DFT results

r2SCAN meta-GGA run on F6GeNi (space group R-3, #148) finished: V/N = 11.4 Å³/atom
r2SCAN meta-GGA run on Mg9Ag11In4 (space group Cmmm) finished: V/N = 19.1 Å³/atom
r2SCAN meta-GGA run on As3Sc4Se (space group Cmmm, #65) finished: V/N = 20.5 Å³/atom
r2SCAN+U run on Cs4FeO3 (space group P-1, #2) finished: V/N = 26.8 Å³/atom